Formula & Symmetry & Theory & Result \\
\hline
Ba2ZrRuO6 & Fm-3m & MACE-MPA-0 (machine-learned potential) & Hill-averaged shear modulus G$_H$ 81.26 GPa; Hill-averaged Young's modulus 208.8 GPa; maximum zone-centre phonon frequency ω$_{max}$ of the modelled cell 728.0 cm^-1; Poisson's ratio (Voigt–Reuss–Hill average) 0.285; longitudinal wave velocity of the polycrystalline aggregate 6.429 km/s; transverse acoustic velocity v$_T$ in polycrystalline form 3.525 km/s \\
ZrHf$_2$S$_6$ & C2/m & PET-OMat-S+D3(BJ) (machine-learned potential) & Hill-averaged shear modulus G$_H$ 28.79 GPa; Hill-averaged Young's modulus 70.40 GPa \\
ordered Ge$_{0.5}$Sn$_{0.5}$O$_2$ & P2$_1$/c & DFT (PBE) & Hill-averaged shear modulus G$_H$ 99.32 GPa; Hill-averaged Young's modulus 251.9 GPa \\
ordered InSe$_{0.5}$S$_{0.5}$ & R3m & PET-MAD-S 1.6+D3(BJ) (machine-learned potential) & Hill-averaged shear modulus G$_H$ 16.34 GPa; Hill-averaged Young's modulus 41.72 GPa; elastic constant C$_{11}$ 75.67 GPa; elastic constant C$_{12}$ 26.95 GPa; elastic constant C$_{13}$ 13.51 GPa; elastic constant C$_{33}$ 40.05 GPa \\
ZnK4PAs & R3m, no. 160 & MACE-MPA-0 (machine-learned potential) & Hill-averaged shear modulus G$_H$ 7.74 GPa; Hill-averaged Young's modulus 19.77 GPa; elastic constant C$_{11}$ 27.33 GPa; elastic constant C$_{12}$ 7.55 GPa; elastic constant C$_{13}$ 7.35 GPa; elastic constant C$_{33}$ 34.03 GPa \\
AlGaCu$_2$O$_4$ & P-6m2 & DFT (PBE) & Hill-averaged shear modulus G$_H$ 67.61 GPa; Hill-averaged Young's modulus 177.6 GPa; elastic constant C$_{11}$ 250.3 GPa; elastic constant C$_{12}$ 76.86 GPa \\
ordered Ge$_{0.75}$Si$_{0.25}$O$_2$ & P2/m & MACE-MPA-0 (machine-learned potential) & Hill-averaged shear modulus G$_H$ 145.4 GPa; Hill-averaged Young's modulus 357.9 GPa; Poisson's ratio (Voigt–Reuss–Hill average) 0.231; longitudinal wave velocity of the polycrystalline aggregate 8.639 km/s; transverse acoustic velocity v$_T$ in polycrystalline form 5.110 km/s; elastic Debye temperature θ$_D$ 801.5 K \\
Ba4HfZrSn2O12 & I4/mmm & DFT (PBE) & Hill-averaged shear modulus G$_H$ 92.87 GPa; Hill-averaged Young's modulus 229.5 GPa; maximum zone-centre phonon frequency ω$_{max}$ of the modelled cell 763.4 cm^-1 \\
Li$_8$SiGeO$_8$ & Amm2 & rigid-ion Morse (force field) & Hill-averaged shear modulus G$_H$ 42.57 GPa; Hill-averaged Young's modulus 113.6 GPa; maximum zone-centre phonon frequency ω$_{max}$ of the modelled cell 896.3 cm^-1; ΔH$_{mix}$ relative to Li$_4$GeO$_4$ (Cmcm) and Li$_4$SiO$_4$ (Cmcm) 1.787 meV atom⁻¹; Poisson's ratio (Voigt–Reuss–Hill average) 0.335; longitudinal wave velocity of the polycrystalline aggregate 7.890 km/s \\
ZnCd2Hg3Te6 & P1 & Stillinger-Weber (force field) & Hill-averaged shear modulus G$_H$ 17.16 GPa; Hill-averaged Young's modulus 45.58 GPa; maximum zone-centre phonon frequency ω$_{max}$ of the modelled cell 250.6 cm^-1; ΔH$_{mix}$ relative to ZnHgTe$_2$ (Cm) and CdHgTe$_2$ (Cm) 1.618 meV atom⁻¹; Poisson's ratio (Voigt–Reuss–Hill average) 0.328; longitudinal wave velocity of the polycrystalline aggregate 3.097 km/s \\
BiSbSe3 & R3m & rev-vdW-DF2 & Hill-averaged shear modulus G$_H$ 23.09 GPa; Hill-averaged Young's modulus 57.40 GPa; elastic constant C$_{11}$ 84.66 GPa; elastic constant C$_{12}$ 23.59 GPa; elastic constant C$_{13}$ 23.58 GPa; elastic constant C$_{33}$ 42.30 GPa \\
La2BrCl5 & Pm & DFT (PBEsol) & Hill-averaged shear modulus G$_H$ 18.27 GPa; Hill-averaged Young's modulus 46.66 GPa; maximum zone-centre phonon frequency ω$_{max}$ of the modelled cell 241.3 cm^-1; ΔH$_{mix}$ relative to LaCl$_3$ (P63/m) and LaBr$_3$ (P63/m) 3.113 meV atom⁻¹; Poisson's ratio (Voigt–Reuss–Hill average) 0.277; longitudinal wave velocity of the polycrystalline aggregate 3.761 km/s \\
CsRbH2 & R-3m & DFT (PBEsol) & Hill-averaged shear modulus G$_H$ 8.32 GPa; Hill-averaged Young's modulus 20.11 GPa; elastic constant C$_{11}$ 21.58 GPa; elastic constant C$_{12}$ 5.43 GPa; elastic constant C$_{13}$ 7.25 GPa \\
alpha-PbO & - & PET-OMat-S+D3(BJ) (machine-learned potential) & Hill-averaged shear modulus G$_H$ 15.11 GPa; Hill-averaged Young's modulus 38.65 GPa; elastic constant C$_{11}$ 67.25 GPa; elastic constant C$_{12}$ 61.19 GPa; elastic constant C$_{13}$ 13.44 GPa; elastic constant C$_{33}$ 22.63 GPa \\
Bi$_2$Sb$_4$Te$_9$ & C2/m & PET-OMat-S+D3(BJ) (machine-learned potential) & Hill-averaged shear modulus G$_H$ 16.44 GPa; Hill-averaged Young's modulus 42.43 GPa; Poisson's ratio (Voigt–Reuss–Hill average) 0.290 \\
Zn$_3$CdMg$_2$O$_6$ & R3 & DFT (PBEsol) & Hill-averaged shear modulus G$_H$ 36.89 GPa; Hill-averaged Young's modulus 100.8 GPa; maximum zone-centre phonon frequency ω$_{max}$ of the modelled cell 578.9 cm^-1; ΔH$_{mix}$ relative to MgZnO$_2$ (P3m1) and CdZnO$_2$ (P3m1) -5.077 meV atom⁻¹; Poisson's ratio (Voigt–Reuss–Hill average) 0.367; longitudinal wave velocity of the polycrystalline aggregate 5.899 km/s \\
SeS & C2 & vdW-DF-cx & Hill-averaged shear modulus G$_H$ 19.28 GPa; Hill-averaged Young's modulus 48.02 GPa; Poisson's ratio (Voigt–Reuss–Hill average) 0.245; longitudinal wave velocity of the polycrystalline aggregate 3.738 km/s; transverse acoustic velocity v$_T$ in polycrystalline form 2.171 km/s; elastic Debye temperature θ$_D$ 253.9 K \\
Al3In5Ga2As10 & Pm & PET-MAD-S 1.6+D3(BJ) (machine-learned potential) & Hill-averaged shear modulus G$_H$ 31.82 GPa; Hill-averaged Young's modulus 81.71 GPa; maximum zone-centre phonon frequency ω$_{max}$ of the modelled cell 367.4 cm^-1; ΔH$_{mix}$ relative to In$_4$GaAs$_5$ (R3m) and Al$_4$GaAs$_5$ (R3m) 5.964 meV atom⁻¹ \\
ordered Si$_{0.625}$Ge$_{0.375}$ & P-43m & GFN1-xTB (tight binding) & Hill-averaged shear modulus G$_H$ 41.16 GPa; Hill-averaged Young's modulus 105.2 GPa; elastic constant C$_{11}$ 119.3 GPa; elastic constant C$_{12}$ 58.94 GPa; elastic constant C$_{44}$ 50.68 GPa; Poisson's ratio (Voigt–Reuss–Hill average) 0.278 \\
Pt$_2$HfSe$_6$ & C2/m & MACE-MPA-0+D3(BJ) (machine-learned potential) & Hill-averaged shear modulus G$_H$ 18.44 GPa; Hill-averaged Young's modulus 48.55 GPa \\
Cd$_5$S$_3$SeTe & R3m & PET-OMat-S (machine-learned potential) & Hill-averaged shear modulus G$_H$ 16.08 GPa; Hill-averaged Young's modulus 43.22 GPa; elastic constant C$_{11}$ 70.58 GPa; elastic constant C$_{12}$ 33.93 GPa; elastic constant C$_{13}$ 31.47 GPa; elastic constant C$_{33}$ 79.58 GPa \\
PbBa$_2$As$_2$ & Cmc2$_1$ & DFT (PBEsol) & Hill-averaged shear modulus G$_H$ 15.65 GPa; Hill-averaged Young's modulus 40.53 GPa \\
ordered GaS$_{0.5}$Se$_{0.5}$ & P-6m2 & PBE+D3(BJ) & Hill-averaged shear modulus G$_H$ 20.09 GPa; Hill-averaged Young's modulus 49.98 GPa; elastic constant C$_{11}$ 101.1 GPa; elastic constant C$_{12}$ 26.59 GPa; elastic constant C$_{13}$ 11.04 GPa; elastic constant C$_{33}$ 35.58 GPa \\
WNbCSi & Pmm2 & PET-OMAD-S (machine-learned potential) & Hill-averaged shear modulus G$_H$ 105.1 GPa; Hill-averaged Young's modulus 273.1 GPa; Poisson's ratio (Voigt–Reuss–Hill average) 0.299 \\